At the ωB97X-D3(BJ) level, an intermediate of the gas-phase ligand exchange Zr(C2H5)Cl3 + Zn(C2H5)2 → Zr(C2H5)2Cl2 + Zn(C2H5)Cl (singlet, with both the old and the new bonds, off the path) shows a Cl-Zn Mayer bond order (additional bond between the two reactants) of 0.38 and a total Hirshfeld charge on the first reactant's atoms of -0.18 e.